Computed values

1. SrGe (strontium germanide) (Cmcm): DFT (r2SCAN) bulk elastic modulus 42 GPa